First-principles data

- Si in Fd-3m, interstitial Mn at the Lomer edge dislocation, Burgers vector 1/2⟨110⟩, line along ⟨110⟩, glide plane (001), core structure: 5/7 ring, one defect per 15.4 Å of line: dielectric-dependent r²SCAN hybrid on r²SCAN geometries (remark: the same calculation in r2SCAN missed its lab check; may be much too strong, as the cell's other dislocations add to the shear; the crystal between the cell's cores is strongly sheared) binding energy to the dislocation (positive = attractive) for a mid-gap Fermi level, charge state 0 at the core and +1 in the bulk 0.68 eV
- Pd_2 cluster on the clean InP(110) surface, lowest-energy structure found, surface reactions included: rev-vdW-DF2 (remark: the same calculation in r2SCAN+rVV10 missed its lab check; an atom lies within the surface; includes the cost of raising sunken adatoms to the surface; it reacts with the surface, and a lower structure may well be missing) binding energy per atom relative to isolated adatoms (positive = bound) 0.19 eV
- short-circuited TiN(111)/HfO2(001)/TiN(111) capacitor with a polar Pca2_1 film and Ti-terminated electrodes, 8 cation planes thick, rock-salt TiN strained to fit the film, abrupt single-domain model, polarization counted from cubic fluorite, with 1/2 F added for each outermost cation at its top interface, polarized toward the top interface: r²SCAN+rVV10 (remark: the same calculation in HSE06 missed its lab check) electron barrier Φ_e at the interface with negative bound polarization charge 1.07 eV, electron Schottky barrier height with polarization pointing toward the interface 0.77 eV, hole injection barrier at the electrode from which the polarization points away 3.88 eV, Φ_p (P pointing toward the interface) 4.18 eV
- Ta in P42/mnm, dissolved Cr: RPBE on r²SCAN geometries (remark: the same calculation in r2SCAN missed its lab check) equilibrium activation enthalpy of interstitial diffusion, with its most stable site as the zero of energy 3.52 eV
- 4H-SiC in P6_3mc, nearest-neighbor Ti_Si–N_i pair, energetically preferred configuration in each charge state: DFT-HSE06 (remark: not checked against measurements) ε(0/-) − E_v 1.43 eV, ∂(ε(0/-1) − E_VBM)/∂P 12 meV/GPa, d(E_C − E_T)/dp, 0/-1 level -10 meV/GPa
- atomic Cl adsorbed on Si-terminated TaSi2(10-12) precovered with 5.2 Cl per nm², 1.53 nm² cell: rev-vdW-DF2 minimum adsorbate–surface Cl–Si distance 2.11 Å
- amorphous In-Ga-Zn-O (In:Ga:Zn = 2:3:1), In atom (bonded to 6 O at 2.10 to 2.47 Å), undefected host, quenched structure no. 8: DFT-r2SCAN (remark: such values missed their lab check, which had only other elements; a learned potential made the glass) C_Q(¹¹⁵In) 226 MHz, asymmetry parameter of the nuclear quadrupole interaction 0.75
- hexagonal MoP in P-6m2, fluorine trapped by the molybdenum vacancy, F adjacent to 2 Mo and 4 P: DFT-r2SCAN partial charge on fluorine from Bader analysis -0.74 e, Bader atomic volume of fluorine 9.1 Å³
- α-Al2O3 (0001) (hydroxylated, bridging OH: 15.3 nm⁻²), C atom (in a molecule with no bond to the surface; bonded to 3 H and C; one of 3 alike) of intact adsorbed dicobalt hexacarbonyl tert-butylacetylene, adsorbate coverage of 0.73 per nm²: r²SCAN+rVV10 bond length d(C-H) 1.09 Å, carbon–carbon bond length 1.54 Å, z − z(top heavy atom of the adsorbate-free surface) 3.4 Å
- a-SnO2, reaction Sn-O + HCl → Sn-Cl + H-O of one molecule with one Sn-O bond, typical-bond average, N = 3: r²SCAN+rVV10 (remark: this method missed its lab check on reaction energies; a learned potential made the glass; the search is unsure in glasses with a metal; many such bonds gave no path; at some sites the attacked bond doesn't fully break; at some sites it includes a lasting rearrangement of the glass) energy change on reaction, starting from the free gas and the gas-free glass (negative when favoured) 2.19 eV
- cubic PtAl2 in Fm-3m, bromine trapped by the platinum vacancy, Br adjacent to 8 Al, relative to the defect-free crystal and gas-phase Br2, pure Pt as reservoir for the removed Pt: RPBE on rescaled r²SCAN geometries (remark: not checked against measurements) solution energy E_sol excluding zero-point energy 2.71 eV, solution energy including r2SCAN zero-point energy 2.72 eV
- InAl3P4 in P-43m, interstitial Ag, an ordered alloy, with the pure elements as reservoirs: DFT-HSE06 (remark: a lower state may be missing; not checked against measurements) defect formation energy at mid-gap 1.77 eV, ground-state defect charge for E_F − E_V = E_g/2 1 e, defect formation energy at the valence band maximum (q = +1) 0.57 eV